Simulation summary

InPtZr in F-43m, cubic, neutral In vacancy defect, 24-atom cell, from the pure elements by r2SCAN => defect formation enthalpy ΔH_f 2.58 eV
MnMg5S6 in C2/m, monoclinic, neutral interstitial F atom, 36-atom cell, from the pure elements by SCAN+rVV10 (remark: doubtful: it includes the strain energy of another functional's geometry) => defect formation enthalpy ΔH_f -1.44 eV
PbLa2I2 in P-3m1, trigonal, neutral Pb-on-La antisite defect, 35-atom cell, from the pure elements by rev-vdW-DF2 (remark: doubtful: it includes the strain energy of another functional's geometry) => defect formation enthalpy ΔH_f 2.05 eV
Ag3Rb2FrSb2 in R-3m, rhombohedral, neutral Fr vacancy defect, 32-atom cell, from the pure elements by r2SCAN => defect formation enthalpy ΔH_f 2.22 eV
CrPd6Sn in P4/mmm, neutral Sn vacancy, 32-atom cell, from the pure elements by r2SCAN => defect formation enthalpy ΔH_f 3.11 eV
SnMn4O8 in C2/m, monoclinic, neutral O vacancy defect (site 1 of 3), 26-atom cell, from the pure elements by LDA (remark: not the ground state; doubtful: it includes the strain energy of another functional's geometry) => defect formation enthalpy ΔH_f 3.76 eV
Rh4ZrLa2Sb3 in P-4m2, tetragonal, neutral Sb self-interstitial, 30-atom cell, from the pure elements by HSE06 (remark: doubtful: it includes the strain energy of another functional's geometry) => defect formation enthalpy ΔH_f 2.51 eV
Sn2CdPbSe4 in P2/m, monoclinic, neutral Sn vacancy defect (site 2 of 2), 32-atom cell, from the pure elements by PBEsol => defect formation enthalpy ΔH_f 1.02 eV